{"compound": "monoclinic La3AuSi3", "space_group": "C2/m", "method": "r2SCAN", "energy of formation [eV/atom]": -0.88}
{"compound": "rhombohedral La16Bi15GaO48", "space_group": "R3", "method": "HSE06", "energy of formation [eV/atom]": -2.29}
{"compound": "monoclinic BiS2", "space_group": "C2/m", "method": "vdW-DF3-opt2", "energy of formation [eV/atom]": -0.35}
{"compound": "AlB2-type HfB2", "system": "non-spin-polarized", "expt.": "HfB2 (hexagonal, P6/mmm): formation enthalpy -1.161 eV/atom", "method": "r2SCAN", "energy of formation [eV/atom]": -1.07}
{"compound": "trigonal Er2SbCl2", "space_group": "P-3m1", "method": "r²SCAN+D4", "energy of formation [eV/atom]": -1.90}
{"compound": "orthorhombic Hf2TiCo2Si3", "space_group": "Cmcm", "method": "r2SCAN", "energy of formation [eV/atom]": -0.79}
{"compound": "CsGaS2-mC16", "method": "r2SCAN", "energy of formation [eV/atom]": -1.25}
{"compound": "monoclinic Mg31NbC48", "space_group": "Cm", "method": "r2SCAN", "energy of formation [eV/atom]": 0.13}
{"compound": "orthorhombic RbAgSb2", "space_group": "Cmcm", "system": "non-spin-polarized", "method": "r²SCAN+rVV10", "energy of formation [eV/atom]": -0.24}
{"compound": "Cs2Pt3Se4", "space_group": "Fmmm", "method": "r²SCAN+rVV10", "energy of formation [eV/atom]": -0.81}
{"compound": "Co10SnGe2O16", "space_group": "R-3m", "method": "r²SCAN+U", "energy of formation [eV/atom]": -1.46}
{"compound": "cubic CuIn31P32", "space_group": "P-43m", "method": "r²SCAN+rVV10", "energy of formation [eV/atom]": -0.32}
{"compound": "orthorhombic Cu2HgIn2S5", "space_group": "C222_1", "method": "r²SCAN+rVV10", "energy of formation [eV/atom]": -0.55}
{"compound": "rhombohedral Mn2GaSbO6", "space_group": "R3", "method": "r²SCAN+U", "energy of formation [eV/atom]": -1.98}
{"compound": "orthorhombic Mn2GaAl", "space_group": "Pmmm", "method": "r2SCAN", "energy of formation [eV/atom]": -0.28}
{"compound": "rhombohedral CuV16Si7O56", "space_group": "R-3", "method": "r2SCAN", "energy of formation [eV/atom]": -2.47}
{"compound": "rhombohedral NiSi64", "space_group": "R-3m", "method": "r²SCANh", "energy of formation [eV/atom]": 0.01}
{"compound": "tetragonal Ti3NbIr2", "space_group": "P4/mmm", "method": "r2SCAN", "energy of formation [eV/atom]": -0.66}
{"compound": "triclinic FeIrSb4C6O6F26", "space_group": "P1", "method": "r²SCAN+rVV10", "energy of formation [eV/atom]": -1.90}
{"compound": "hexagonal LaRh3Zn2", "space_group": "P6/mmm", "method": "r2SCAN", "energy of formation [eV/atom]": -0.59}
{"compound": "monoclinic SrSiN2", "space_group": "P2_1/c", "method": "HSE06", "energy of formation [eV/atom]": -1.24}
{"compound": "monoclinic LaSeS", "space_group": "P2_1/c", "method": "r²SCAN+rVV10", "energy of formation [eV/atom]": -2.13}
{"compound": "monoclinic MnTa2Te6", "space_group": "C2/m", "method": "r²SCAN+rVV10", "energy of formation [eV/atom]": -0.40}
{"compound": "triclinic Cu2ZnSiSeS3", "space_group": "P1", "method": "r²SCAN+rVV10", "energy of formation [eV/atom]": -0.63}
{"compound": "orthorhombic GaAl7Ta16O48", "space_group": "Fmmm", "method": "r2SCAN", "energy of formation [eV/atom]": -3.02}
{"compound": "monoclinic Ti15ReSi16", "space_group": "Cm", "method": "r2SCAN", "energy of formation [eV/atom]": -0.74}
{"compound": "tetragonal Cu2MgGeTe4", "space_group": "I-42m", "method": "HSEsol", "energy of formation [eV/atom]": -0.38}
{"compound": "orthorhombic Na2Zn2Si2O7", "space_group": "Ama2", "method": "r²SCAN+rVV10", "energy of formation [eV/atom]": -2.44}
{"compound": "orthorhombic Ti2Mo4Si5", "space_group": "Ibam", "method": "r2SCAN", "energy of formation [eV/atom]": -0.57}
{"compound": "tetragonal TiRh2Cu", "space_group": "P4/mmm", "method": "r2SCAN", "energy of formation [eV/atom]": -0.56}
{"compound": "Ca2In", "space_group": "Pnma", "method": "r²SCAN+rVV10", "energy of formation [eV/atom]": -0.47}
{"compound": "hexagonal InAlSe3", "space_group": "P6_1", "method": "r²SCAN+rVV10", "energy of formation [eV/atom]": -0.85}